First-principles data

Ru2AlSn (space group Fm-3m), (111) surface, ending in half a plane of Sn over Ru | r2SCAN | surface energy σ: 2.4 J/m^2
Sr$_3$AlHO$_4$(100) surface (space group #140), outermost layer Sr, subsurface 2 O | r2SCAN (remark: The ionisation energy lies outside the usual range, so it may be wrong; The electron affinity lies outside the usual range, so it may be wrong) | surface energy σ: 1.1 J/m^2
Sc$_4$Sb$_3$Se(201) surface (space group #65), outermost layer Sc$_4$Sb$_3$Se, subsurface Sc$_4$Sb$_3$Se | r2SCAN | surface energy σ: 0.5 J/m^2
Ba$_3$W$_2$O$_9$(01-12) surface (space group #167), outermost layer O, subsurface BaO | r2SCAN | surface energy σ: 0.5 J/m^2
MgMo$_2$O$_5$(100) surface (space group #63), outermost layer half a layer of MgMo$_2$O$_5$, subsurface MgMo$_2$O$_5$ | r²SCAN+U | surface energy σ: 0.9 J/m^2
Ba$_2$SiTe$_2$S$_2$(10-4) surface (space group #11), outermost layer Ba$_{0.5}$Te$_{0.5}$ (out of Ba$_2$SiTe$_2$S$_2$), subsurface half a layer of Ba$_2$SiTe$_2$S$_2$, Ba$_{1.5}$SiTe$_{1.5}$S$_2$ (out of Ba$_2$SiTe$_2$S$_2$) and Ba$_2$SiTe$_2$S$_2$ | r²SCAN+rVV10 | surface energy σ: 0.5 J/m^2
ZnFeSnO$_4$(011) surface (space group #74), outermost layer half a layer of Sn, subsurface Zn | r2SCAN | surface energy σ: 0.5 J/m^2
corundum-type Mg$_4$Ta$_2$O$_9$(10-11) surface, outermost layer O (out of 3 O), subsurface Mg (out of Mg$_2$Ta), O (out of 3 O), 2 O (out of 3 O), MgTa (out of Mg$_2$Ta), 2 O (out of 3 O) and Mg$_2$Ta | r2SCAN | surface energy σ: 1.4 J/m^2